Compound; Symmetry; System; Functional; Remark; Result
Zn5Pd6Fe; C2/m; -; DFT (r2SCAN); -; formation energy -0.51 eV/atom
Al2PtCo2IrMn2; P-4m2; copper substituting for iridium, 1 out of 4; DFT (r2SCAN); -; "density of states within about 0.4 eV of the Fermi level 0.312 states/eV per atom; spin polarisation near the Fermi level 51.48 %; net spin moment of the cell 38.13 μB; largest spin moment on one atom 3.525 μB"
SnPdSe4; -; neutral selenium vacancy (next to 2 Pd and 1 Sn) in a sheet, 36-atom supercell, referenced to the pure elements; PET-OMat-S+D3(BJ) (machine-learned potential); -; formation energy 1.31 eV
MoVTa4(101) slab; P4/mmm; film 12.1 angstroms in thickness; mBEEF; doubtful: it includes the strain energy of another functional's geometry; surface energy 2.85 J/m2
Sn3AuLi2Sr3; R32; -; DFT (r2SCAN); doubtful: the cell and its end members may not have kept one structure; energy of mixing from SrLiSn and SrAuSn in the P-6m2 structure 11.69 meV/atom
Ni7Pt2FeMn; Cm; -; DFT (LDA); -; "density of states within about 0.4 eV of the Fermi level 1.347 states/eV per atom; spin polarisation near the Fermi level -30.65 %; largest spin moment on one atom 3.080 μB"
Sc2IrInO8; Cmmm; neutral In-on-Sc antisite, 24-atom cell; HISS; -; density of states within about 0.4 eV of the Fermi level 0.029 states/eV per atom
PtCo2Ir(10-10) slab; R-3m; film 7.6 angstroms in thickness; DFT (r2SCAN); -; work function 4.93 eV
Sb6Se2Te7; Cm; -; TASK; -; "theoretical widest gap near the Fermi level 0.570 eV; theoretical gap between filled and empty levels 0.570 eV"
ScTiPd2; P4/mmm; (110) surface, 4.5 Å film; DFT-PBEsol; doubtful; density of states within about 0.2 eV of the Fermi level 1.135 states/eV per atom
V7ScTa4; P2/m; pair in the far arrangement; HSEsol; doubtful: the average over energy may be far from the value at the Fermi level itself, and can even change the other way; density of states within about 0.4 eV of the Fermi level 1.037 states/eV per atom
Ni7Fe2(0001) slab; P-31m; film 12.0 angstroms in thickness; hybrid DFT (HSE06); -; largest spin moment on one atom 3.286 μB
VW3S5Se3; Pm; neutral antisite tungsten on the selenium sublattice (site 3 of 3), 24-atom simulation cell; hybrid DFT (HSE06); -; density of states within about 0.4 eV of the Fermi level 0.020 states/eV per atom
InZn3Au4; P4/mmm; -; DFT-PBEsol; -; density of states within about 0.4 eV of the Fermi level 0.242 states/eV per atom
Ni2Si(100) slab; P4/nmm; film 8.5 angstroms in thickness; DFT-PBEsol; -; density of states within about 0.2 eV of the Fermi level 0.384 states/eV per atom
Cd3Pb3S4Se2; Cm; neutral antisite sulfur on the selenium sublattice (next to 3 Cd and 1 Pb), 36-atom simulation cell; DFT (LDA); -; "theoretical widest gap near the Fermi level 0.834 eV; theoretical gap between filled and empty levels 0.834 eV"